Ba3Ta2O8 (R-3m) by an optimally tuned hybrid (PBE-based, with a spin-orbit correction) -> computed lowest direct band gap minus fundamental band gap from the optimally tuned hybrid 0.05 eV